Calculated properties

CAM-B3LYP gives Ti₂N₂O (space group No. 139) (using the Zr₂N₂O cell parameters) a calculated smallest direct gap of 5.005 eV.